Computed values

compound; functional; E_form [eV atom⁻¹]; lab value
ilmenite-type NiO₃Ti; PBE+U; -2.52; formation enthalpy -1202.4 kJ/mol (298 K)